Calculated properties

Compound  Space group  Case  Method  Surface energy γ [J m⁻²]
Sr$_3$P$_4$ (010)  #43  4.3 Å thick film  r²SCAN  0.61